formula & method & surface energy of the most stable (001) termination [J/m^2] \\
\hline
roquesite (CuInS2) & r2SCAN+rVV10 & 0.871 \\